Calculated properties

compound & symmetry & system & method & result \\
\hline
(112̄0) MoWN₂ surface & P3m1 & t_film = 5.8 Å & GGA-PBEsol & mean distance to the nearest neighbour 1.955 Å; distance between the film's outermost nuclei 4.650 Å; shortest distance between two atoms 1.916 Å \\
NbS₂ & P6₃/mmc & two-dimensional crystal, thickness of 3 layers & PBE+D3(BJ) & mean distance to the nearest neighbour 2.465 Å; height between the outermost atoms 14.73 Å; mean spacing of the layers 5.795 Å \\
(110) rock-salt NaBr surface & Fm3̄m & t_film = 12.5 Å & GGA-PBEsol & mean distance to the nearest neighbour 2.895 Å; distance between the film's outermost nuclei 10.60 Å; shortest distance between two atoms 2.845 Å \\
(100) Si₅C₃Ge₂ surface & C2 & t_film = 7.6 Å & GGA-PBEsol & mean distance to the nearest neighbour 1.970 Å; distance between the film's outermost nuclei 6.654 Å; shortest distance between two atoms 1.788 Å \\
CdZnO2 & Cm & (010) surface, 8.5 Å film & r²SCAN & mean distance to the nearest neighbour 1.988 Å; distance between the film's outermost nuclei 7.128 Å; shortest distance between two atoms 1.875 Å \\
TiFe & - & (110) film, about 8 Å thick, with Co for the outermost Fe & GGA-PBEsol & mean distance to the nearest neighbour 2.454 Å; height between the outermost atoms 6.305 Å; distance from a replaced site to the nearest atom of the rest of the film 2.376 Å \\
MnP-type PdSi & Pnma & (001) surface, 12.4 Å film & GGA-PBE & mean distance to the nearest neighbour 2.448 Å; distance between the film's outermost nuclei 11.25 Å; shortest distance between two atoms 2.435 Å \\
(010) MoW₂Ge₃Si₃ surface & Cm & t_film = 7.0 Å & GGA-PBE & mean distance to the nearest neighbour 2.563 Å; distance between the film's outermost nuclei 5.198 Å; shortest distance between two atoms 2.501 Å \\
(010) WTa surface & Cmmm & t_film = 9.2 Å & GGA-PBE & mean distance to the nearest neighbour 2.746 Å; distance between the film's outermost nuclei 6.970 Å; shortest distance between two atoms 2.698 Å \\
CdHg2Te3 & Imm2 & (010) surface, 20.8 Å film & GGA-PBEsol & mean distance to the nearest neighbour 2.793 Å; distance between the film's outermost nuclei 18.84 Å; shortest distance between two atoms 2.764 Å \\
WMoS4 & Cm & sheet, 2 layers & r2SCAN+D3(BJ) & mean distance to the nearest neighbour 2.401 Å; height between the outermost atoms 9.316 Å; mean spacing of the layers 6.199 Å \\
PtNiGe2 & Pmc21 & (010) surface, 6.1 Å film & GGA-PBE & mean distance to the nearest neighbour 2.425 Å; distance between the film's outermost nuclei 4.623 Å; shortest distance between two atoms 2.414 Å \\
PtPdSe2S2 & P21/c & (001) surface, 5.6 Å film & DFT-LDA & mean distance to the nearest neighbour 2.254 Å; distance between the film's outermost nuclei 4.645 Å; shortest distance between two atoms 2.147 Å \\
(100) Ni₄MoW surface & C2/m & t_film = 3.8 Å & GGA-PBEsol & mean distance to the nearest neighbour 2.553 Å; distance between the film's outermost nuclei 2.556 Å; shortest distance between two atoms 2.547 Å \\
(001) rock-salt GeC surface & Fm3̄m & t_film = 8.7 Å & GGA-PBEsol & mean distance to the nearest neighbour 2.116 Å; distance between the film's outermost nuclei 6.417 Å; shortest distance between two atoms 2.114 Å \\
ZrHf₃Se₆S₂ & - & two-dimensional crystal & r²SCAN & mean distance to the nearest neighbour 2.618 Å; height between the outermost atoms 3.231 Å; lattice constant a 3.746 Å; lattice constant b 12.96 Å; mean distance from S to its 3 nearest neighbours 2.541 Å; mean distance from Se to its 3 nearest neighbours 2.679 Å \\
(010) Pt₂GeCO₂ surface & Pc & t_film = 16.2 Å & GGA-PBEsol & mean distance to the nearest neighbour 1.689 Å; distance between the film's outermost nuclei 16.10 Å; shortest distance between two atoms 1.213 Å \\
(100) Al₆P₃As₂Sb surface & C2 & t_film = 12.0 Å & GGA-PBEsol & mean distance to the nearest neighbour 2.399 Å; distance between the film's outermost nuclei 10.56 Å; shortest distance between two atoms 2.340 Å \\
(010) Mo₅Nb surface & Cmmm & t_film = 4.5 Å & GGA-PBEsol & mean distance to the nearest neighbour 2.539 Å; distance between the film's outermost nuclei 2.416 Å; shortest distance between two atoms 2.479 Å \\
(110) SnCoRu₂ surface & Fm3̄m & t_film = 4.3 Å & GGA-PBEsol & mean distance to the nearest neighbour 2.484 Å; distance between the film's outermost nuclei 3.040 Å; shortest distance between two atoms 2.402 Å \\
MgZnSe2 & R3m & (11-20) surface, 12.2 Å film & GGA-PBEsol & mean distance to the nearest neighbour 2.445 Å; distance between the film's outermost nuclei 10.80 Å; shortest distance between two atoms 2.370 Å \\
(112̄0) TaHfC₂ surface & R3̄m & t_film = 8.0 Å & r²SCAN & mean distance to the nearest neighbour 2.166 Å; distance between the film's outermost nuclei 6.343 Å; shortest distance between two atoms 2.076 Å \\
(100) Ag₃Li surface & I4/mmm & t_film = 4.0 Å & GGA-PBEsol & mean distance to the nearest neighbour 2.743 Å; distance between the film's outermost nuclei 2.341 Å; shortest distance between two atoms 2.724 Å \\
(110) Pb₂OFCl surface & Cmme & t_film = 10.6 Å & GGA-PBE & mean distance to the nearest neighbour 2.406 Å; distance between the film's outermost nuclei 8.650 Å; shortest distance between two atoms 2.155 Å \\